Calculated properties

formula  space group  system  theory  remark  electron effective mass [m0]  observed
C5H6N2O5  P-1  at 2 GPa  r2SCAN+D3(BJ)  doubtful  3.61  -
BaMg2P2O8  P-3  -2% biaxial strain in the (0001) plane  hybrid DFT (HSE06)  -  0.51  -
CdCN2  R-3m, #166  -0.8% biaxial strain in the (0001) plane  vdW-DF-cx  -  0.69  -
Sc3GaAl3P7  R3m  -  DFT (PBEsol)  -  2.20  -
MgGa2S4  R3m, #160  -  optB88-vdW  -  0.08  -
C7H11NO5  P-1, #2  -2% uniaxial strain along [010]  r2SCAN+D3(BJ)  doubtful  7.43  -
CaIn2O4  Fd-3m, #227  -  DFT (PBEsol)  -  0.30  -
ordered In0.75Ga0.25Se0.75S0.25  R3m, #160  -  rev-vdW-DF2  doubtful: the gap is so narrow that the bands may be inverted  0.06  -
C4S6  P2_1/c, #14  at 3 GPa  rVV10  -  0.96  -
SOCl2  P2_1/c, #14  at 4 GPa  r2SCAN+D3(BJ)  doubtful  1.39  -
CsHg2GaTe4  I222  -  TM  -  0.22  -
Rb2VBr2I4  I4/mmm, #139  -  DFT (r2SCAN)  doubtful  2.82  -
ordered In0.5Al0.5BN2  I-42m, #121  -  TASK  -  0.35  -
Na2SrSe2  P-3m1, #164  -  hybrid DFT (HSE06)  -  0.24  -
MoCl6  P-31m, #162  at 0.5 GPa  DFT (LDA)  -  0.95  -
rhombohedral MoS2  -  +4.5% shear strain between [11-20] and [0001]  r2SCAN+D3(BJ)  doubtful  0.67  MoS2 (P63/mmc): electron mass = 0.85 m_e (approximate, electron-doped surface layer, density of order 1e13 cm-2, ARPES)